Computed values

According to PBEsol, Al substituting for Co at the Σ5 (310)[001] symmetric tilt grain boundary in fluorite CoSi2 (1.12 at/nm² of solute) (remark: not checked against measurements; a lower structure may exist) has a minimum E$_{seg}$ with respect to an equivalent bulk CoSi$_2$ site (negative if bound) of -2.19 eV.